crystal; space group; system; functional; remark; result
orthorhombic Pd3Pt9Al4; #38; -; EAM (force field); doubtful; compression modulus 236 GPa
cubic AgTeF6; #225; -; r2SCAN-L; -; electronic density of states near the Fermi level (within about 0.4 eV) 0.176 states/eV per atom
(100)-oriented monoclinic Fe5Pd7 surface; #12; 6.6 Å film; r2SCAN+rVV10; -; electron work function 4.48 eV
monoclinic Ge2PtSe2Te2; #12; nanosheet, 2 layers; HSE06+D3; -; cleavage energy Ecl 0.26 J/m²
Ba2VPO7; Cm; neutral H interstitial, 33-atom cell; DFT-HSE06; -; "theoretical largest Eg near the Fermi energy 3.181 eV; theoretical highest occupied to lowest unoccupied eigenvalue gap 3.181 eV; net spin magnetization integrated over the cell 1 Bohr magnetons; largest on-site spin moment 0.750 Bohr magnetons"
orthorhombic AlB2P2As; #36; B_{As}[0] defect, 72-atom cell; DFT-HSE06; -; "theoretical largest Eg near the Fermi energy 0.706 eV; theoretical highest occupied to lowest unoccupied eigenvalue gap 0.000 eV"
orthorhombic In8PAs6Sb; #25; F_{i}[0] defect, 32-atom cell; mBJ; -; "theoretical largest Eg near the Fermi energy 0.498 eV; theoretical highest occupied to lowest unoccupied eigenvalue gap 0.000 eV"
tetragonal V2MnGeN; #140; -; DFT-HSE06; doubtful; magnetization M 0.42 μ_B/atom
monoclinic Co3PdNi6; #11; -; DFT-r2SCAN; -; magnetization M 1.02 μ_B/atom
spinel GeCu2O4; I41/amd; Mo substituting for Cu, 1 in 8; HSE12s; -; "theoretical largest Eg near the Fermi energy 0.993 eV; theoretical highest occupied to lowest unoccupied eigenvalue gap 0.993 eV; net spin magnetization integrated over the cell 3 Bohr magnetons; largest on-site spin moment 2.508 Bohr magnetons"
(100)-oriented tetragonal Ba2ScO4 surface; #139; 4.1 Å film; MACE-MPA-0 (machine-learned potential); -; surface energy 0.59 J/m²
tetragonal Y2Sb; #139; -; SevenNet-0 (machine-learned potential); without LO-TO splitting; maximum zone-center phonon frequency (no LO-TO splitting) 147 1/cm
α-NbPd3; -; Ru_{Pd} defect (site 2 of 2), 1 in 27; DFT-HSE06; -; electronic density of states near the Fermi level (within about 0.4 eV) 0.355 states/eV per atom
tetragonal CaMgAgGaSe4; #82; -; optB88-vdW; doubtful: it includes the strain energy of another functional's geometry; alloy formation enthalpy from the I-42m parent compounds Mg2AgGaSe4 and Ca2AgGaSe4 -1.931 meV per atom
monoclinic Ga2AlAs3; #5; -; DFT-HSE06; -; theoretical direct gap Eg,dir 1.732 eV
tetragonal YbCoIn5; #123; V_{Yb}[0] defect, 28-atom cell, from the pure elements; DFT-HSE06; doubtful: it includes the strain energy of another functional's geometry; defect formation enthalpy ΔHf 2.02 eV
MgZnSe2; Pmc21; -; MS0; doubtful: it includes the strain energy of another functional's geometry; formation enthalpy -1.03 eV atom⁻¹
tetragonal Fe3Co4Pt; #139; Fe_{Co}[0] defect, 32-atom cell; DFT-HSE06; -; "electronic density of states near the Fermi level (within about 0.4 eV) 0.346 states/eV per atom; near-EF spin polarization -36.89 %; net spin magnetization integrated over the cell 69.94 Bohr magnetons; largest on-site spin moment 3.419 Bohr magnetons"
tetragonal Hf2Al; #140; -; r2SCAN+SOC; -; electronic density of states near the Fermi level (within about 0.4 eV) 0.962 states/eV per atom
Ti3V; -; (110)-oriented slab, about 11 Å thick; DFT-HSE06; -; theoretical energy gap 0.00 eV
CdZnSeTe; Cc; Cu substituting for Zn, 1 in 8; DFT-HSE06; doubtful: the k-mesh, or the interpolation on it, may be too coarse; theoretical largest Eg near the Fermi energy 1.442 eV
(100)-oriented orthorhombic PtTe5 surface; #65; 6.2 Å film; r2SCAN+SOC; doubtful: it includes the strain energy of another functional's geometry; surface energy 0.55 J/m²
hexagonal Mo2CSi; #187; -; DFT-PBEsol; -; electronic density of states near the Fermi level (within about 0.4 eV) 0.495 states/eV per atom
(110)-oriented tetragonal Sc2RuPd surface; #123; 9.1 Å film; LDA (VWN); doubtful: it includes the strain energy of another functional's geometry; surface energy 1.97 J/m²